Simulation summary

At the r²SCAN level, Al2SiO4F2 [Fdd2, orthorhombic] shows a net magnetic moment of 0.0 μB per atom. According to r2SCAN+U, Ra2NiPoO6 [Fm-3m] has a net magnetic moment of 0.0 μB per atom.